r2SCAN+rVV10 predicts that Tl2ZnBr4 (space group P21/m) has an effective mass of electrons along the crystallographic b axis of 0.45 m_0, an electron effective mass at 16° from the c axis of 0.47 m_0 and an effective mass of electrons at an angle of 16° to the normal of the (100) plane of 0.85 m_0.